First-principles data

crystal & space group & case & functional & remark & d_min(Cu–Be) at peak stress (neighbor pairs of the unstrained lattice) [Å] & length of the longest original Cu–Be bond at the stress maximum [Å] & minimum Cu–Cu distance at maximum stress among atoms that are neighbors in the unstrained crystal [Å] & longest Cu–Cu bond length at peak stress (bonds as defined in the unstrained crystal) [Å] & minimum Be–Be distance at maximum stress among atoms that are neighbors in the unstrained crystal [Å] & longest Be–Be bond length at peak stress (bonds as defined in the unstrained crystal) [Å] \\
\hline
cubic CuBe & Pm-3m & in shear on (110) along [001], other stresses relaxed & r²SCAN & past the first instability in r2SCAN & 2.19 & 2.67 & 2.51 & 2.84 & 2.51 & 2.84 \\